First-principles data

Calculations on H_i-N_As in zinc blende GaAs (charge 0, spin 1/2, about C3v symmetry, nucleus: As with 4 Ga at 2.45 to 2.46 Å, 10.3 Å from the atom with the most spin, mean of 3 alike) with DD-PBE0 on HSE06 geometries yield a C_Q(⁷⁵As) of 1.92 MHz and a spin density integrated over the atom's Voronoi cell of 0.002 electrons.